Q: What does DFT-HSE06 give for a native O interstitial adjacent to a native O interstitial (O_i–O_i) in alpha-quartz SiO2 (charge -1, spin 1/2, about C1 symmetry, nucleus: O with 2 Si at 1.60 to 1.61 Å, 2.63 Å from the atom with the most spin)?
A: The principal ¹⁷O hyperfine value (smallest in size) is -3.04 MHz, the principal ¹⁷O hyperfine value (middle in size) is -3.14 MHz, the principal ¹⁷O hyperfine value (largest in size) is -7.07 MHz and the core-polarization part of the isotropic ¹⁷O hyperfine coupling is 0.71 MHz.

Task: estimate the DFT-HSE06 result for a Mg atom occupying an Al lattice site (MgAl) in alpha-Al2O3 (charge 0, spin 1/2, about C1 symmetry, nucleus: O with 3 Al at 1.84 to 1.91 Å and 1 Mg at 2.10 Å, 2.68 Å from the atom with the most spin).
Answer: principal ¹⁷O hyperfine value (smallest in size) 1.94 MHz, principal ¹⁷O hyperfine value (middle in size) 1.98 MHz, principal ¹⁷O hyperfine value (largest in size) -11.9 MHz and core-polarization part of the isotropic ¹⁷O hyperfine coupling 3.56 MHz

Q: What does DFT-HSE06 give for Mg on Ti's site in rutile TiO2 [P42/mnm] (charge -1, spin 1/2, about Cs symmetry, nucleus: O with 3 Ti at 1.93 to 1.99 Å, 2.72 Å from the atom with the most spin, mean of 2 alike) (remark: this charge is never the stable one)?
A: The principal ¹⁷O hyperfine value (smallest in size) is -2.07 MHz, the principal ¹⁷O hyperfine value (middle in size) is -2.33 MHz, the principal ¹⁷O hyperfine value (largest in size) is -18.6 MHz and the core-polarization part of the isotropic ¹⁷O hyperfine coupling is 4.46 MHz.

Q: What does DFT-HSE06 give for a Zn-on-In antisite (ZnIn) in InGaZnO4 [P2/m] (Ga and Zn ordered in rows, charge +1, spin 1, on the In site with 6 O at a mean 2.19 Å, about Cs symmetry, nucleus: O with 2 Zn at 2.04 to 2.05 Å and 2 In at 2.16 to 2.22 Å, 2.61 Å from the atom with the most spin, mean of 2 alike)?
A: The principal ¹⁷O hyperfine value (smallest in size) is 11.5 MHz, the principal ¹⁷O hyperfine value (middle in size) is 13.2 MHz, the principal ¹⁷O hyperfine value (largest in size) is -62.0 MHz and the core-polarization part of the isotropic ¹⁷O hyperfine coupling is 22.4 MHz.

Task: estimate the DFT-HSE06 result for a Fe atom occupying a Zr lattice site (FeZr) in monoclinic ZrO2 [P2_1/c] (charge +1, spin 5/2, about C1 symmetry, nucleus: O with 1 Fe at 2.07 Å and 3 Zr at 2.11 to 2.24 Å, 2.07 Å from the atom with the most spin).
Answer: principal ¹⁷O hyperfine value (smallest in size) -9.94 MHz, principal ¹⁷O hyperfine value (middle in size) -10.1 MHz, principal ¹⁷O hyperfine value (largest in size) -20.2 MHz and core-polarization part of the isotropic ¹⁷O hyperfine coupling 3.00 MHz

Task: estimate the DFT-HSE06 result for a Co atom occupying a Ga lattice site (CoGa) in beta-Ga2O3 (charge +1, spin 1/2, on the Ga site with 6 O at a mean 2.00 Å, about Cs symmetry, nucleus: O with 1 Co at 1.87 Å and 2 Ga at 1.87 to 1.99 Å, 1.87 Å from the atom with the most spin, mean of 2 alike).
Answer: principal ¹⁷O hyperfine value (smallest in size) -5.46 MHz, principal ¹⁷O hyperfine value (middle in size) 16.9 MHz, principal ¹⁷O hyperfine value (largest in size) -19.9 MHz and core-polarization part of the isotropic ¹⁷O hyperfine coupling -3.19 MHz

Q: What does DFT-HSE06 give for a W interstitial (W_i) in monoclinic HfO2 (charge -3, spin 1/2, about C1 symmetry, nucleus: O with 3 Hf at 2.01 to 2.15 Å, 3.14 Å from the atom with the most spin) (remark: this charge is never the stable one)?
A: The principal ¹⁷O hyperfine value (smallest in size) is -12.6 MHz, the principal ¹⁷O hyperfine value (middle in size) is -12.8 MHz, the principal ¹⁷O hyperfine value (largest in size) is -28.6 MHz and the core-polarization part of the isotropic ¹⁷O hyperfine coupling is 4.16 MHz.

Task: estimate the DFT-HSE06 result for N on O's site next to a vacancy of O in wurtzite ZnO [P63mc] (charge +2, spin 1/2, about Cs symmetry, nucleus: O with 4 Zn at 1.89 to 2.00 Å, 3.2 Å from the atom with the most spin, mean of 2 alike).
Answer: principal ¹⁷O hyperfine value (smallest in size) 0.44 MHz, principal ¹⁷O hyperfine value (middle in size) 0.49 MHz, principal ¹⁷O hyperfine value (largest in size) -4.39 MHz and core-polarization part of the isotropic ¹⁷O hyperfine coupling 1.09 MHz

Q: What does DFT-HSE06 give for a Ni atom occupying an In lattice site (NiIn) in bixbyite In2O3 [Ia-3] (charge 0, spin 1/2, on the In site with 6 O at a mean 2.18 Å, about Ci symmetry, nucleus: O with 3 In at 2.11 to 2.17 Å and 1 Ni at 2.18 Å, 2.18 Å from the atom with the most spin, mean of 2 alike)?
A: The principal ¹⁷O hyperfine value (smallest in size) is -35.9 MHz, the principal ¹⁷O hyperfine value (middle in size) is -36.0 MHz, the principal ¹⁷O hyperfine value (largest in size) is -73.5 MHz and the core-polarization part of the isotropic ¹⁷O hyperfine coupling is 9.87 MHz.

Q: What does DFT-HSE06 give for an O-on-N antisite adjacent to a H interstitial (O_N–H_i) in sinoite (Si2N2O) (charge +1, spin 1/2, about C1 symmetry, nucleus: O with 2 Si at 1.62 to 1.63 Å, 2.81 Å from the atom with the most spin) (remark: this charge is never the stable one)?
A: The principal ¹⁷O hyperfine value (smallest in size) is 0.67 MHz, the principal ¹⁷O hyperfine value (middle in size) is 0.84 MHz, the principal ¹⁷O hyperfine value (largest in size) is -2.43 MHz and the core-polarization part of the isotropic ¹⁷O hyperfine coupling is 0.61 MHz.

Task: estimate the DFT-HSE06 result for the Zr vacancy (VZr) in ZrSiO4 [I4_1/amd] (charge +1, spin 1/2, about C1 symmetry, nucleus: O with 1 Si at 1.60 Å and 2 Zr at 2.15 to 2.30 Å, 2.76 Å from the atom with the most spin) (remark: the state is in doubt).
Answer: principal ¹⁷O hyperfine value (smallest in size) 2.98 MHz, principal ¹⁷O hyperfine value (middle in size) 3.13 MHz, principal ¹⁷O hyperfine value (largest in size) -9.81 MHz and core-polarization part of the isotropic ¹⁷O hyperfine coupling 3.33 MHz

Q: What does DFT-HSE06 give for a native O interstitial (O_i) in ordered Hf0.5Zr0.5O2 [Pc] (polar orthorhombic phase, Hf and Zr in alternate (001) planes, charge +1, spin 1/2, about C1 symmetry, nucleus: O with 1 O at 1.31 Å, 2 Zr at 2.15 to 2.22 Å and 1 Hf at 2.86 Å, part of the defect, 1.31 Å from the atom with the most spin) (remark: this charge is never the stable one)?
A: The principal ¹⁷O hyperfine value (smallest in size) is 32.5 MHz, the principal ¹⁷O hyperfine value (middle in size) is 36.7 MHz, the principal ¹⁷O hyperfine value (largest in size) is -165 MHz and the core-polarization part of the isotropic ¹⁷O hyperfine coupling is 54.2 MHz.

Q: What does DFT-HSE06 give for an O atom occupying a N lattice site adjacent to the N vacancy (ON–VN) in wurtzite AlN (charge +1, spin 1/2, about Cs symmetry, nucleus: O with 4 Al at 1.90 to 1.99 Å, part of the defect, 1.99 Å from the atom with the most spin)?
A: The principal ¹⁷O hyperfine value (smallest in size) is -98.2 MHz, the principal ¹⁷O hyperfine value (middle in size) is -99.1 MHz, the principal ¹⁷O hyperfine value (largest in size) is -122 MHz and the core-polarization part of the isotropic ¹⁷O hyperfine coupling is 4.45 MHz.